formula  symmetry  system  functional  remark  result
Si-Si scission by HCl(aq) (Si model cluster: SiH₂(SiH₃)-SiH₃)  -  3 further explicit waters, etchant at 1 mol/L, its parts already together, direct path with no adduct  r2SCAN-D4/SMD//B3LYP-D4  this method missed its lab check; the change with temperature is unreliable  log10(k_Eyring/s⁻¹) per bond at 80 °C with 1 mol/L pre-associated etchant -7.8
Ga-doped polar orthorhombic Hf₀.₅Zr₀.₅O₂ (Pca2₁) with Ga on 12.5% of cation sites and charge-compensating vacancies on 3.12% of O sites  -  stress-free, one quasi-random Hf14Zr14Ga4O62 cell, uniform polarization reversal through the tetragonal structure  HSE06 on r2SCAN+rVV10 geometries  not checked against measurements; the tetragonal structure is distorted; the reversed state isn't stable  barrier for reaching the tetragonal structure 12.0 meV per formula unit
gas-phase reaction Ga(NHMe)3 → Ga(NHMe)2 + NHMe  -  -  a collision-limit estimate on CCSD(T)//PBE0-D3(BJ)  not checked against measurements  maximum possible log10 k∞ at 200 °C, k∞ in s⁻¹ -19.1; maximum possible log10 k∞ at 300 °C, k∞ in s⁻¹ -12.4; maximum possible log10 k∞ at 400 °C, k∞ in s⁻¹ -7.7
free pair of neutral arsenic and niobium atoms  -  lowest electronic state found, relative to the separate atoms  scalar-relativistic r2SCAN  not checked against measurements  potential energy of interaction with the atoms 0.3 Å apart 8570.8 eV; potential energy of interaction with the atoms 0.35 Å apart 5768.5 eV; potential energy of interaction with the atoms 0.4 Å apart 3990.4 eV; potential energy of interaction with the atoms 0.45 Å apart 2872.6 eV; potential energy of interaction with the atoms 0.5 Å apart 2123.2 eV; potential energy of interaction with the atoms 0.6 Å apart 1122.8 eV
the gas-phase dissociative electron attachment e⁻ + Ni(CO)(PMe3) → Ni(CO)⁻ + PMe3  -  -  PBE0-D3(BJ)//ωB97X-D3(BJ)  not checked against measurements  thermodynamic threshold energy at 0 K 1.35 eV
W  Im3̄m, No. 229  in tension along [211], other stresses relaxed  RPBE  the same calculation in r2SCAN missed its lab check  tensile σ_ideal (first true-stress peak) 28.4 GPa
monoclinic Ga₂O₃  -  N incorporated on the O sublattice, threefold (two tetrahedral Ga neighbors) O site, neutral, 1 unpaired electron, averaged over directions  HSE06 (partly with r2SCAN force constants) + T-matrix and Boltzmann transport  the same calculation in r2SCAN missed its lab check; leaves out scattering by the defect's spin or reorientation  critical defect concentration for a 10% drop in κL at room temperature 8.9e+20 per cm³
gas-phase reaction TiCp2Et2 → TiCp2HEt + C2H4  -  -  r2SCAN-D4//PBE0-D3(BJ)  not checked against measurements  HTS − H_reactants at 298 K, single step 130.1 kJ/mol
initially clean TiN(100) surface with Cl added to a coverage of 5.6 × 10¹⁴ cm⁻²  -  recoil ejection of Cl from the surface, kick along the outward normal to the Cl atom, which has 1 Cl-Ti bond to the surface and is outermost, 0.71 nm² cell at 0 K  r2SCAN molecular dynamics  not checked against measurements; the fragment may still share charge with the slab where its flight was stopped; from the kinematics of one elastic head-on hit from behind, so not a sputtering threshold  He ion energy at which the maximum energy transfer equals the threshold recoil energy 11.6 eV; Ne ion energy at which the maximum energy transfer equals the threshold recoil energy 4.56 eV; Ar ion energy at which the maximum energy transfer equals the threshold recoil energy 4.24 eV; Kr ion energy at which the maximum energy transfer equals the threshold recoil energy 5.05 eV; Xe ion energy at which the maximum energy transfer equals the threshold recoil energy 6.30 eV; min. e-beam energy for threshold recoil 64.2 keV
CdS  P63mc  slip by 1/3[1-100] on (0001), in the glide set, under 3% compressive strain along the plane's normal, counting the work against that constant stress  LDA on r2SCAN geometries  not checked against measurements  γ_usf with in-plane atomic positions held fixed and relaxation along the plane normal 808 mJ/m²; generalized stacking fault energy (GSFE) at the end of the slip path, relaxed only normal to the fault plane 11.1 mJ/m²
O-site F dopant in amorphous InGaZnO (In/Ga/Zn = 1/3/6)  -  at an O site originally bonded to Ga at 1.84 Å, Zn at 1.99 Å, Zn at 2.01 Å, Zn at 2.07 Å, Fermi level at the conduction band minimum, against ½F2 and ½O2  r²SCAN  a learned potential made the glass; not checked against measurements; one site in one model; in a larger cell the conduction band may take its electrons  defect formation energy, q = -1 0.59 eV
gaseous GeH3(OiPr)  -  name: isopropoxygermane  binary-encounter-Bethe (BEB) theory on Hartree-Fock orbitals with an ωB97M-V threshold  not checked against measurements  total cross section for ionization by electron impact at 70 eV 13.6 Å²; total cross section for ionization by electron impact at 100 eV 13.3 Å²; total cross section for ionization by electron impact at 200 eV 10.5 Å²; total cross section for ionization by electron impact at 500 eV 6.18 Å²; total cross section for ionization by electron impact at 1000 eV 3.74 Å²
gaseous SiH2=NH  -  name: silanimine  binary-encounter-Bethe (BEB) theory on Hartree-Fock orbitals with an ωB97M-V threshold  not checked against measurements  total cross section for ionization by electron impact at 10 eV 0.0167 Å²; total cross section for ionization by electron impact at 12 eV 0.399 Å²; total cross section for ionization by electron impact at 15 eV 1.15 Å²; total cross section for ionization by electron impact at 20 eV 2.58 Å²; total cross section for ionization by electron impact at 30 eV 4.59 Å²; total cross section for ionization by electron impact at 50 eV 6.07 Å²
bulk NiO crystal  Fm-3m  etch reaction NiO(s) + 2 Hacac(g) → Ni(acac)2(g) + H2O(g)  r2SCAN+rVV10  another spin state is close in energy  overall reaction energy per atom removed 0.39 eV
hydroxylated m-ZrO₂(1̄11) with 4.5 × 10¹⁴ bridging OH/cm²  -  inhibitor layer of ethanol (bound by EtOH + OH* → C2H5O* + H2O), 1.33 nm² cell, 0.8 molecules per nm²  r2SCAN+rVV10  -  slab HOMO energy vs. vacuum -6.35 eV; lowest unoccupied eigenvalue of the slab, aligned to the vacuum level -1.93 eV
gas-phase dissociative ionization e⁻ + MgMe(OH) → MgMe⁺ + OH + 2 e⁻  -  -  CCSD(T)//ωB97X-D3(BJ)  not checked against measurements  thermodynamic threshold energy at 0 K 11.42 eV
appearance of H⁺ from gaseous TeHF under electron impact (co-products: TeF + 2 e⁻)  -  -  CCSD(T)//ωB97X-D3(BJ)  not checked against measurements  thermodynamic threshold energy at 0 K 16.23 eV
BPSG oxide with atomic ratios B/Si = 3/14 and P/Si = 2/14 (simulation cell Si₂₈B₆P₄O₇₅)  -  one H2 molecule, at one cell's bottleneck, in a ring of 7 Si, 1 B, 3 P and 11 O atoms, centred 2.42 Å from the nearest atom of the undisturbed glass, closest contact H to O 2.25 Å  r2SCAN+rVV10  the glass is a bond-switching model  site-to-site jump distance across the barrier 4.0 Å; largest shift in position of a glass atom from before to after the hop 0.3 Å; saddle-point energy of that single hop relative to its higher-energy endpoint (lower-precision settings) 0.14 eV; energy barrier for that single jump from its lower-energy side at coarser settings 0.24 eV
the reaction Ta(NH3)F2* → Ta(NH2)F2* + H* on N-terminated ε-TaN(10-11)  -  -  rev-vdW-DF2  this method puts whole depositions too far uphill  energy change of the surface reaction, each species adsorbed on its own -1.41 eV
amorphous InGaZnO4 of low density (4.75 g/cm³)  -  Ga atom (with a share of the trapped electrons; neighbours O at 1.87, 1.89 and 1.94 Å; nearest metal Ga at 2.42 Å; 3.14 Å from the defect) at interstitial H (charge -1; as a hydroxyl; nearest metals Ga at 2.4 Å, Zn at 2.6 Å, In at 2.6 Å, Ga at 3.0 Å and Ga at 3.1 Å)  LAK on r2SCAN geometries  such values missed their lab check; a learned potential made the glass; metals trap two of the electrons, and in HSE06 such forms are almost never as stable as charge +1; includes a lasting rearrangement of the glass; the sign means little, as η is near 1  gallium-71 quadrupolar coupling C_Q 19.9 MHz; ηQ 0.96
solid Rh(cod)(C5H6B) (C5H6B has SMILES B1C=CC=C[CH-]1)  -  molecular crystal, space group P21/c, 4 formula units per primitive cell, an ordered model of a disordered crystal  rev-vdW-DF2  the crystal's bond lengths may be wrong, to judge by measurements  mean distance between bonded rhodium and boron atoms 2.369 Å; mean distance between bonded rhodium and carbon atoms 2.232 Å; closest approach of hydrogen atoms in different molecules 2.02 Å; shortest non-bonded C...H distance between molecules 2.75 Å; shortest non-bonded B...H distance between molecules 3.04 Å
NiAl  Pm3̄m, No. 221  Al on the Ni site  PBEsol + dilute-defect thermodynamics  not checked against measurements  effective energy of formation of the defect at low temperature, stoichiometric crystal 2.06 eV
CoSi₂  Fm3̄m, No. 225  vacancy-assisted Sn migration, on Si's site, paired with a vacancy of Si  optB86b-vdW on r2SCAN geometries  the same calculation in r2SCAN missed its lab check; a structure wasn't relaxed in its final electronic state  Ea for diffusion at constant cv 1.10 eV
MoSi₂  I4/mmm, No. 139  isolated [001] wire in vacuum, 1.02 nm in diameter,, 48 atoms per repeat, as Mo16Si32, 300 K, current along the wire  RPBE on rescaled r2SCAN geometries  not checked against measurements; the k-mesh may miscount a channel  ballistic conductance at -0.2 eV relative to the Fermi level 8.21 G₀; ballistic conductance at -0.1 eV relative to the Fermi level 5.99 G₀; ballistic conductance at +0.1 eV relative to the Fermi level 3.88 G₀; ballistic conductance at +0.2 eV relative to the Fermi level 3.48 G₀
0.463 at.% Sb-substituted Si (Fd-3m, impurity density 2.3×10²⁰ cm⁻³)  -  periodic array of neutral dopants, at the undoped r2SCAN lattice, no spin-orbit coupling  LAK on r2SCAN geometries  the same calculation in HSE06 missed its lab check  computed change in Eg with doping (host-like valence edge to host-like conduction edge) -0.012 eV
amorphous In-Ga-Zn-O (In:Ga:Zn = 1:4:1)  -  O atom (bonded to 1 In and 2 Ga; 3.10 Å from the defect) at an O vacancy (charge 0; the missing O was bonded to 3 Ga; nearest metals Ga at 1.5 Å, Ga at 1.7 Å, Ga at 2.3 Å, Ga at 3.1 Å and Zn at 3.1 Å)  r²SCAN  not checked against measurements; a learned potential made the glass; with the core hole its sign may differ  initial-state ΔBE(O 1s) vs. the O mean in the defect-free film 0.17 eV; initial-state O 1s core-level shift (CLS) from the same atom's binding energy in the pristine structure 0.18 eV
Si(100)-(2×1), with one H on each dimer atom  -  reaction Si-H* + Si3H8 → Si-SiH(SiH3)2* + H2, 1.18 nm² cell  optB88-vdW//r2SCAN+rVV10  r2SCAN+rVV10 missed its lab check on barriers  ETS − EIS, with the adsorbed state as initial state (IS) 2.24 eV; apparent barrier (transition state vs. separated reactants) 1.65 eV
β-Si₃N₄(0001) slab with 6.0 NH₂ and 6.0 NH surface sites per nm²  -  reaction N-SiH2I* + H → N-SiH2* + HI (ligand's removal by a hydrogen atom; following N-H* + SiH2I2 → N-SiH2I* + HI; the grafted Si is bonded to one NH of the surface), 1.50 nm² cell  RPBE//r2SCAN+rVV10  not checked against measurements; no other adsorption site was searched  binding energy of the reactant to the surface (negative if bound) 0.12 eV
one Cu atom on free-standing graphene with a single C vacancy, at 6% biaxial tension  -  -  rev-vdW-DF2 on r2SCAN+rVV10 geometries  the same calculation in r2SCAN+rVV10 missed its lab check  binding energy at the most stable site, relative to the free atom (positive = bound) 5.15 eV; energy at the penetration transition state, referenced to the free atom -4.92 eV; most favourable site energy, adatom on the perfect sheet taken as zero -4.52 eV; energy relative to an adatom on the pristine sheet at the transition state for passing through -4.29 eV
monoclinic HfO₂  -  C incorporated on the O sublattice adjacent to an interstitial H atom, on the O site with 4 Hf neighbours at a mean 2.20 Å, net spin 1 μB at charge -2 and 0 μB at charge -3  r²SCAN  one charge is never the lowest (negative U); the pair isn't bound at some charges; such values missed their lab check  FWHM at 0 K of the luminescence from electron capture by a centre of charge -2 0.49 eV
the gas-phase dissociation ZrCl3(NEt2)⁺ → ZrCl2(NEt2) + Cl⁺  -  -  ωB97M-V//ωB97X-D3(BJ)  not checked against measurements  0 K dissociation energy 9.67 eV
wurtzite GaN  P6₃mc, No. 186  Si incorporated on the Ga sublattice adjacent to a Ga vacancy, charge +1, spin 3/2, about C1 symmetry, nucleus: Ga with 4 N at 1.93 to 1.94 Å, 1.94 Å from the atom with the most spin  r2SCAN on HSE06 geometries  a state with opposed spins is lower; the ground state is unsure; the isotropic part lacks core polarization; in a test radical the isotropic part was over 25% off the all-electron value  ⁶⁹Ga isotropic hyperfine coupling -34.5 MHz; anisotropic part (A∥ − a_iso)/2 of the ⁶⁹Ga hyperfine interaction 1.03 MHz